PET-OMAD-S (machine-learned potential) predicts that Be3RuTi4 in Im-3m, No. 229 has a G_VRH of 60.69 GPa, an isotropic Young's modulus in the Voigt–Reuss–Hill (VRH) scheme of 159.7 GPa, a Γ-point frequency of the computational cell's topmost phonon branch of 499.1 cm-1, an energy of mixing ΔE_mix (reference states: BeTi and RuTi, both in space group Pm-3m) of 53.25 meV atom⁻¹, a VRH Poisson's ratio of 0.316 and a longitudinal sound speed in the polycrystalline material of 6.648 km s⁻¹.
PBEsol gives Na2SnF6 in P-31m, No. 162 a G_VRH of 22.52 GPa, an isotropic Young's modulus in the Voigt–Reuss–Hill (VRH) scheme of 57.40 GPa, a single-crystal elastic constant C11 of 64.96 GPa, a single-crystal elastic constant C12 of 24.89 GPa and a single-crystal elastic constant C13 of 33.89 GPa.
PET-MAD-S 1.6 (machine-learned potential) predicts that HfRh2Zn in P4/mmm, No. 123 has a G_VRH of 81.55 GPa, an isotropic Young's modulus in the Voigt–Reuss–Hill (VRH) scheme of 214.2 GPa, a single-crystal elastic constant C11 of 260.0 GPa, a single-crystal elastic constant C12 of 138.0 GPa, a single-crystal elastic constant C13 of 159.5 GPa and a single-crystal elastic constant C33 of 296.2 GPa.
PET-OMAD-S (machine-learned potential) gives NbPtGa in F-43m, No. 216 a G_VRH of 64.80 GPa, an isotropic Young's modulus in the Voigt–Reuss–Hill (VRH) scheme of 171.8 GPa, a single-crystal elastic constant C11 of 226.1 GPa, a single-crystal elastic constant C12 of 134.0 GPa, a single-crystal elastic constant C44 of 81.46 GPa and a VRH Poisson's ratio of 0.326.
optPBE-vdW predicts that ZrGeO4 in I41/amd has a G_VRH of 81.44 GPa, an isotropic Young's modulus in the Voigt–Reuss–Hill (VRH) scheme of 213.8 GPa, a single-crystal elastic constant C11 of 334.3 GPa, a single-crystal elastic constant C12 of 72.33 GPa and a single-crystal elastic constant C13 of 130.4 GPa.
PET-OMat-S (machine-learned potential) predicts that Ta2GeC in P6_3/mmc, No. 194 has a G_VRH of 107.9 GPa, an isotropic Young's modulus in the Voigt–Reuss–Hill (VRH) scheme of 275.8 GPa, a single-crystal elastic constant C11 of 310.9 GPa, a single-crystal elastic constant C12 of 132.9 GPa, a single-crystal elastic constant C13 of 158.4 GPa and a single-crystal elastic constant C33 of 352.6 GPa.
PET-MAD-S 1.6 (machine-learned potential) gives ordered ZnS0.2Te0.8 in I-4, No. 82 a G_VRH of 26.14 GPa, an isotropic Young's modulus in the Voigt–Reuss–Hill (VRH) scheme of 66.94 GPa, a single-crystal elastic constant C11 of 79.97 GPa, a single-crystal elastic constant C12 of 32.86 GPa, a single-crystal elastic constant C13 of 39.66 GPa and a single-crystal elastic constant C33 of 72.92 GPa.
PET-OMat-S (machine-learned potential) predicts that LiTaOsGe in F-43m, No. 216 has a G_VRH of 86.57 GPa, an isotropic Young's modulus in the Voigt–Reuss–Hill (VRH) scheme of 224.5 GPa, a single-crystal elastic constant C11 of 251.5 GPa, a single-crystal elastic constant C12 of 150.6 GPa, a single-crystal elastic constant C44 of 124.3 GPa and a VRH Poisson's ratio of 0.297.
PET-OMat-S (machine-learned potential) gives Ti2N in P-31m a G_VRH of 103.6 GPa, an isotropic Young's modulus in the Voigt–Reuss–Hill (VRH) scheme of 262.7 GPa, a single-crystal elastic constant C11 of 333.6 GPa, a single-crystal elastic constant C12 of 117.8 GPa, a single-crystal elastic constant C13 of 112.6 GPa and a single-crystal elastic constant C33 of 346.6 GPa.
SevenNet-0+D3(BJ) (machine-learned potential) predicts that Cd2HgBe2Te5 in R3m, No. 160 has a G_VRH of 9.86 GPa, an isotropic Young's modulus in the Voigt–Reuss–Hill (VRH) scheme of 27.61 GPa, a single-crystal elastic constant C11 of 57.08 GPa, a single-crystal elastic constant C12 of 38.71 GPa, a single-crystal elastic constant C13 of 34.31 GPa and a single-crystal elastic constant C33 of 93.55 GPa.
PET-OMat-S (machine-learned potential) predicts that Ti2BTe in R-3m, No. 166 has a G_VRH of 73.25 GPa, an isotropic Young's modulus in the Voigt–Reuss–Hill (VRH) scheme of 182.0 GPa, a single-crystal elastic constant C11 of 211.2 GPa, a single-crystal elastic constant C12 of 71.08 GPa, a single-crystal elastic constant C13 of 72.32 GPa and a single-crystal elastic constant C33 of 205.9 GPa.
PET-MAD-S 1.6 (machine-learned potential) gives ZnSnF6 in P312, No. 149 a G_VRH of 32.27 GPa, an isotropic Young's modulus in the Voigt–Reuss–Hill (VRH) scheme of 80.84 GPa, a single-crystal elastic constant C11 of 81.38 GPa, a single-crystal elastic constant C12 of 29.80 GPa, a single-crystal elastic constant C13 of 41.02 GPa and a single-crystal elastic constant C33 of 114.8 GPa.
PBEsol gives ScInSe2 in P63/mmc a G_VRH of 28.73 GPa, an isotropic Young's modulus in the Voigt–Reuss–Hill (VRH) scheme of 71.53 GPa, a single-crystal elastic constant C11 of 79.37 GPa, a single-crystal elastic constant C12 of 25.67 GPa, a single-crystal elastic constant C13 of 28.68 GPa and a single-crystal elastic constant C33 of 98.86 GPa.
PBEsol gives MgB2O4 in Cccm, No. 66 a G_VRH of 62.63 GPa, an isotropic Young's modulus in the Voigt–Reuss–Hill (VRH) scheme of 162.6 GPa, a VRH Poisson's ratio of 0.298, a longitudinal sound speed in the polycrystalline material of 8.265 km s⁻¹ and a polycrystalline shear wave velocity of 4.432 km s⁻¹.
PBEsol+D3(BJ) gives NaLiS in F-43m a G_VRH of 17.57 GPa, an isotropic Young's modulus in the Voigt–Reuss–Hill (VRH) scheme of 45.73 GPa, a single-crystal elastic constant C11 of 71.19 GPa, a single-crystal elastic constant C12 of 22.08 GPa and a single-crystal elastic constant C44 of 14.00 GPa.
PET-MAD-S 1.6 (machine-learned potential) gives BaZnSnSi2 in I-4m2, No. 119 a G_VRH of 14.40 GPa, an isotropic Young's modulus in the Voigt–Reuss–Hill (VRH) scheme of 39.52 GPa, a single-crystal elastic constant C11 of 63.56 GPa, a single-crystal elastic constant C12 of 51.26 GPa, a single-crystal elastic constant C13 of 41.17 GPa and a single-crystal elastic constant C33 of 68.43 GPa.